{"formula": "monoclinic HfO2", "sg": "P21/c", "case": "W on Hf's site next to a vacancy of O, charge +1, spin 1/2, on the O site with 4 Hf at a mean 2.20 Å, about C1 symmetry, nucleus: Hf with 6 O at 2.03 to 2.25 Å, 3.38 Å from the atom with the most spin", "xc": "DD-PBE0 on HSE06 geometries", "integrated spin magnetization in the atom's Voronoi volume [electrons]": -0.016}
{"formula": "4H-SiC", "case": "Ca(Si) defect, 4H polytype, charge -1, spin 1/2, on the quasi-cubic site of Si, about Cs symmetry, nucleus: Si with 4 C at 1.86 to 1.90 Å, 1.86 Å from the atom with the most spin, mean of 3 alike", "xc": "r²SCAN on HSE06 geometries", "integrated spin magnetization in the atom's Voronoi volume [electrons]": 0.000}
{"formula": "rutile TiO2", "sg": "P42/mnm", "case": "vanadium (V, which isn't a vacancy) on Ti's site, charge 0, spin 1/2, about C2v symmetry, nucleus: V with 6 O at 1.73 to 2.16 Å, part of the defect and with the most spin", "xc": "HSE", "remark": "its structure isn't quite that of the measured centre", "integrated spin magnetization in the atom's Voronoi volume [electrons]": 0.981, "s contribution to the site's PAW-sphere spin magnetisation [electrons]": 0.008, "net p-electron spin within the atom's projector augmented-wave sphere [electrons]": 0.008, "integrated d spin density inside the atomic PAW sphere [electrons]": 0.969}
{"formula": "monoclinic ZrO2", "case": "(Sc(Zr)–H(i)) defect complex, charge +1, spin 1/2, about C1 symmetry, nucleus: Sc with 7 O at 2.11 to 2.27 Å and 1 H at 2.28 Å, part of the defect, 2.27 Å from the atom with the most spin", "xc": "HSE", "remark": "a lower, rearranged state exists", "integrated spin magnetization in the atom's Voronoi volume [electrons]": -0.010, "s contribution to the site's PAW-sphere spin magnetisation [electrons]": -0.001, "net p-electron spin within the atom's projector augmented-wave sphere [electrons]": -0.002, "integrated d spin density inside the atomic PAW sphere [electrons]": -0.010}
{"formula": "diamond cubic Si", "sg": "Fd-3m", "case": "interstitial Ca, charge 0, spin 1, about C3v symmetry, nucleus: Si with 4 Si at 2.35 to 2.36 Å, 5.97 Å from the atom with the most spin, mean of 6 alike", "xc": "PBEsol on HSE06 geometries", "remark": "probably depends on the cell's size", "integrated spin magnetization in the atom's Voronoi volume [electrons]": 0.010}
{"formula": "HfZrO4", "sg": "Pc", "case": "Y on Hf's site next to interstitial H, polar orthorhombic phase, Hf and Zr in alternate (001) planes, charge +1, spin 1/2, about C1 symmetry, nucleus: Y with 8 O at 2.14 to 3.06 Å and 1 H at 2.74 Å, part of the defect, 2.38 Å from the atom with the most spin", "xc": "HSE", "integrated spin magnetization in the atom's Voronoi volume [electrons]": -0.001, "integrated d spin density inside the atomic PAW sphere [electrons]": -0.002}
{"formula": "diamond-cubic Ge", "sg": "Fd-3m", "case": "Cu on Ge's site, at the measured lattice, charge -2, spin 1/2, about Cs symmetry, nucleus: Ge with 1 Cu at 2.35 Å and 3 Ge at 2.44 to 2.46 Å, with the most spin", "xc": "r²SCAN on HSE06 geometries", "remark": "probably depends on the cell's size; sensitive to the k-mesh", "integrated spin magnetization in the atom's Voronoi volume [electrons]": 0.152}
{"formula": "zincblende InP", "case": "(Si(In)–V(In)) defect complex, charge -1, spin 1/2, about C1 symmetry, nucleus: P with 4 In at 2.56 to 2.57 Å, 4.09 Å from the atom with the most spin", "xc": "PBEsol on HSE06 geometries", "integrated spin magnetization in the atom's Voronoi volume [electrons]": 0.047}